First-principles data

## Ba2NbO6Ti (Fm-3m), (1 1 0) surface
r2SCAN results
work function Φ: 3.07 eV

## CuLiSb (F-43m), (1 1 0) surface
PBEsol results
work function Φ: 4.36 eV